KNa₃S₂ (space group #115)
functional: PET-OMat-S (machine-learned potential)
polycrystalline shear modulus in the Voigt-Reuss-Hill approximation: 10.01 GPa
modulus of elasticity (Hill average): 26.41 GPa
elastic stiffness c11: 40.80 GPa
elastic stiffness c12: 18.69 GPa
elastic stiffness c13: 13.67 GPa
elastic stiffness c33: 45.73 GPa

Ta3W2Ru (space group Cmm2)
functional: MACE-MPA-0 (machine-learned potential)
polycrystalline shear modulus in the Voigt-Reuss-Hill approximation: 91.19 GPa
modulus of elasticity (Hill average): 245.4 GPa
VRH Poisson's ratio: 0.346
longitudinal wave velocity of the polycrystalline aggregate: 4.809 km s⁻¹
polycrystalline transverse sound velocity: 2.335 km s⁻¹
elastic Debye temperature θ_D: 305.4 K